First-principles data

According to TASK, an O vacancy near the SiO₂/Si₃N₄ interface (z = 5.2 Å into a-SiO₂ (z = 0 at interface 2), bonding neighbors: 2 Si) (remark: one site in one model; one charge is only metastable; not converged with the cell's size; the same calculation in HSE06 missed its lab check) has a +2/0 trap level above the valence band edge of amorphous Si₃N₄ of -0.10 eV.